Si2H6 adsorbed on bare GaAs(110), coverage 0.74 per nm², intact by r²SCAN+rVV10 => ΔE_vac on adsorption -0.34 eV